Calculated properties

| Crystal | Space group | Theory | Hole effective mass m$_{h}$* in the (001) plane [mₑ] | m$_{h}$* (∥ c) [mₑ] |
|---|---|---|---|---|
| Be$_{2}$BO$_{3}$Cl | R-3c | DFT-r2SCAN | 4.0 | 2.4 |